Calculations on gaseous CoCp(CO)(NMe3) with ωB97M(2)//PBE0-D3(BJ) (remark: a ground state's spin is unsure) yield a singlet energy relative to the triplet of -108.5 kJ/mol.

Calculations on gaseous Mo(HCOO)(OH)Cl2 with PBE0-D3(BJ)//ωB97X-D3(BJ) (remark: the singlet is spin-contaminated, so the true gap may be twice this) yield a singlet–triplet gap (E_S − E_T) of 36.9 kJ/mol.

Calculations on gaseous IrCl3 with ωB97M-V//PBE0-D3(BJ) yield a singlet energy relative to the triplet of 21.7 kJ/mol.

With PW6B95-D3(BJ)//ωB97X-D3(BJ), we obtain for gaseous NiHCp (remark: the singlet is spin-contaminated, so the true gap may be twice this) a singlet–triplet gap (E_S − E_T) of 34.8 kJ/mol.

With PBE0-D3(BJ)//ωB97X-D3(BJ), we obtain for gaseous Mo(OH)2Cl2 (remark: the singlet is spin-contaminated, so the true gap may be twice this) a singlet–triplet gap (E_S − E_T) of 35.9 kJ/mol.

Calculations on gaseous Mo(SiHCl2)Cl3 with r2SCAN-D4//ωB97X-D3(BJ) (remark: the singlet is spin-contaminated, so the true gap may be twice this) yield a singlet–triplet gap (E_S − E_T) of 37.2 kJ/mol.

With PBE0-D3(BJ)//ωB97X-D3(BJ), we obtain for gaseous Ni(acac)2 (acac: acetylacetonate) (remark: a ground state's spin is unsure) a singlet–triplet gap (E_S − E_T) of 3.9 kJ/mol.

With ωB97M-V//ωB97X-D3(BJ), we obtain for gaseous RhOCl(CO) (remark: the singlet is spin-contaminated, so the true gap may be twice this) a singlet–triplet gap (E_S − E_T) of 29.1 kJ/mol.

Calculations on gaseous RhCp with PW6B95-D3(BJ)//ωB97X-D3(BJ) (remark: the singlet is spin-contaminated, so the true gap may be twice this) yield a singlet–triplet gap (E_S − E_T) of 25.3 kJ/mol.

Calculations on gaseous NiH(tmeda)Cl (tmeda: tetramethylethylenediamine) with PBE0-D3(BJ)//ωB97X-D3(BJ) (remark: a ground state's spin is unsure) yield a singlet–triplet gap (E_S − E_T) of 8.5 kJ/mol.

Calculations on gaseous Co(OSi(OH)3)(CO)2 with PW6B95-D3(BJ)//ωB97X-D3(BJ) yield a singlet–triplet gap (E_S − E_T) of 32.4 kJ/mol.

With ωB97M-V//ωB97X-D3(BJ), we obtain for gaseous Mo(SiH3O)2Cl2 (remark: the singlet is spin-contaminated, so the true gap may be twice this) a singlet–triplet gap (E_S − E_T) of 34.1 kJ/mol.

Calculations on gaseous Co(N(CH3)2)(CO)3 with PBE0-D3(BJ)//ωB97X-D3(BJ) (remark: a ground state's spin is unsure) yield a singlet–triplet gap (E_S − E_T) of 17.2 kJ/mol.

With PW6B95-D3(BJ)//ωB97X-D3(BJ), we obtain for gaseous MoCl4 (remark: the singlet is spin-contaminated, so the true gap may be twice this) a singlet–triplet gap (E_S − E_T) of 32.3 kJ/mol.

Calculations on gaseous IrO(acac)(CO) (acac: acetylacetonate) with PBE0-D3(BJ)//ωB97X-D3(BJ) (remark: the singlet is spin-contaminated, so the true gap may be twice this; strong spin-orbit coupling is left out) yield a singlet–triplet gap (E_S − E_T) of 25.7 kJ/mol.

With r2SCAN-D4//ωB97X-D3(BJ), we obtain for gaseous Mo(SiH2Cl)Cl3 (remark: the singlet is spin-contaminated, so the true gap may be twice this) a singlet–triplet gap (E_S − E_T) of 37.8 kJ/mol.

Calculations on gaseous PtF6 with ωB97M-V//ωB97X-D3(BJ) (remark: the singlet is spin-contaminated, so the true gap may be twice this; strong spin-orbit coupling is left out) yield a singlet–triplet gap (E_S − E_T) of 18.5 kJ/mol.

Calculations on gaseous Ir(CH3)Cl2 with r2SCAN-D4//ωB97X-D3(BJ) (remark: the singlet is spin-contaminated, so the true gap may be twice this; strong spin-orbit coupling is left out) yield a singlet–triplet gap (E_S − E_T) of 31.0 kJ/mol.

With ωB97M(2)//PBE0-D3(BJ), we obtain for gaseous RhHCl2 (remark: a ground state's spin is unsure) a singlet energy relative to the triplet of 3.0 kJ/mol.

With ωB97M-V//ωB97X-D3(BJ), we obtain for gaseous W(SiH3O)(OH)Cl2 (remark: strong spin-orbit coupling is left out) a singlet–triplet gap (E_S − E_T) of 19.5 kJ/mol.

Calculations on gaseous RhHCl4 with ωB97M-V//ωB97X-D3(BJ) (remark: the singlet is spin-contaminated, so the true gap may be twice this; a species has a lower, rearranged form) yield a singlet–triplet gap (E_S − E_T) of 5.3 kJ/mol.

With PBE0-D3(BJ)//ωB97X-V, we obtain for gaseous Mo(acac)2(OH)2 (acac: acetylacetonate) (remark: the singlet is spin-contaminated, so the true gap may be twice this) a singlet–triplet gap (E_S − E_T) of 36.1 kJ/mol.

Calculations on gaseous Mo(CH3O)(OH)Br2 with ωB97M-V//ωB97X-D3(BJ) (remark: the singlet is spin-contaminated, so the true gap may be twice this) yield a singlet–triplet gap (E_S − E_T) of 35.5 kJ/mol.